formula; symmetry; case; method; remark; result
InLuLa2O6; #146; -; MACE-MPA-0 (machine-learned potential); -; lowest optical phonon at the zone centre (negative if imaginary) 111.2 cm⁻¹
MgCd2ZnS4; P3m1; +0.8% uniaxial strain along [11-20]; GGA-PBEsol; -; volume 22.9 Å³ per atom
TaScH2; #47; -; DFT-LDA; doubtful: it includes the strain energy of another functional's geometry; formation energy -0.42 eV per atom
h-BN-type MgO; -; -; r²SCAN; -; energy relative to the rocksalt structure 62.09 meV/atom
Nb2TaZr2N5; #160; -; WC; -; volume 11.1 Å³ per atom
Al2InScN4; #82; ε_biax = -1% in the (001) plane; MACE-MPA-0 (machine-learned potential); -; volume 12.6 Å³ per atom
Bi2Ta3Sc3; #38; at 2 GPa; DFT-LDA; -; computed band gap 0.00 eV
Ti2Ba2Se3Te3; #187; at 2 GPa; GGA-PBE; -; volume 28.3 Å³ per atom